NiAs-type ZrTe(11-20) surface (P63/mmc), slab thickness = 3.7 Å by MACE-MPA-0 (machine-learned potential) -> E_surf 0.64 J m⁻²
B2 RuAl(110) surface, slab thickness = 6.3 Å by r2SCAN meta-GGA (remark: doubtful: it includes the strain energy of another functional's geometry) -> E_surf 2.38 J m⁻²
rocksalt TiN(110) surface, slab thickness = 10.4 Å by DFT (PBEsol) -> E_surf 3.01 J m⁻²
orthorhombic NaCdSb(010) surface (Pnma), slab thickness = 9.4 Å by DFT-LDA (remark: doubtful: it includes the strain energy of another functional's geometry) -> E_surf 0.48 J m⁻²